First-principles data

Compound & Symmetry & Theory & Mean distance from the Sr site to its 17 nearest neighbours [Å] \\
\hline
Sr$_{2}$CdAuZn$_{4}$ & Pm & DFT (r2SCAN) & 3.452 \\